First-principles data

Formula & Symmetry & System & Functional & Remark & Result \\
\hline
amorphous 2:1:3 indium-gallium-zinc oxide & - & Zn atom (bonded to 4 O; 3.13 Å from the defect) at an O vacancy holding two H (charge +2; as one H on metal and a hydroxyl; the missing O was bonded to 1 Ga and 3 Zn; nearest metals Zn at 1.9 Å, Zn at 2.0 Å, Zn at 2.3 Å, Ga at 3.1 Å and Zn at 3.4 Å) & HSE06 on r²SCAN geometries & such values missed their lab check; a learned potential made the glass & ⁶⁷Zn C_Q 15.9 MHz \\
beta-Ga2O3 & C2/m & Ca on Ga's site next to Sn on Ga's site, charge 0, on the Ga site with 6 O at 1.94 to 2.07 Å, atom: Ca with 6 O at 2.14 to 2.35 Å, part of the defect & HSE06 ΔSCF on r²SCAN geometries & such values missed their lab check, which had only other elements & Ca 2p core-level binding energy shift relative to substitutional Ca on the Ga site in charge state -1 0.45 eV \\